DFT results

crystal & symmetry & case & theory & remark & overall reaction energy, normalized per atom removed [eV] \\
\hline
MnCl$_{2}$(s) & R-3m & etch reaction MnCl2(s) + 2 HBr(g) → MnBr2(g) + 2 HCl(g) & RPBE//r2SCAN+rVV10 & only r2SCAN+rVV10 has a lab check's verdict & 0.66 \\
ScF$_{3}$(s) & Pm-3m & etch reaction ScF3(s) + 2 Htfac(g) → ScF(tfac)2(g) + 2 HF(g) (tfac = trifluoroacetylacetonate) & RPBE//r2SCAN+rVV10 & only r2SCAN+rVV10 has a lab check's verdict & 1.83 \\